{"formula": "ScAlO3 perovskite", "sg": "Pnma", "case": "ion: H, by: interstitial, directions: 1", "xc": "r2SCAN (on a learned potential's structures, which DFT didn't relax again where its forces were small, with any size correction from that potential's own relaxations)", "migration barrier for interstitial H [eV]": 0.54}
{"formula": "RhB", "sg": "P63/mmc", "case": "ion: H, by: interstitial, directions: 1", "xc": "r2SCAN (on a learned potential's structures, which DFT didn't relax again where its forces were small, with any size correction from that potential's own relaxations)", "migration barrier for interstitial H [eV]": 0.27}